First-principles data

initially unpassivated molybdenum (100) surface with nitrogen adsorbed to an areal density of 15.2 atoms/nm², surface area of 0.79 nm² per cell by r2SCAN+rVV10 (remark: a rebuilt layer, which a real surface needn't reach; from a provisional projection; r2SCAN+rVV10's magnetism here may be an artefact) => ICOHP_avg,before of retained Mo–Mo back bonds for surface Mo that ends up bonded to 4 added N -2.11 eV, post-modification mean ICOHP of surviving Mo-Mo back bonds at surface Mo bonded to 4 added N -1.11 eV